We ran r²SCAN on Cs$_2$BaTe$_2$O$_8$ (Cm) and found that its mass per unit volume is 4.93 g/cm^3, its energy relative to the most stable decomposition products is 35 meV/atom and its energy of cohesion is 4.05 eV/atom. When TiCoPd$_2$ (P4mm) is calculated with GGA-PBEsol, the atomic volume is 13 A^3/atom.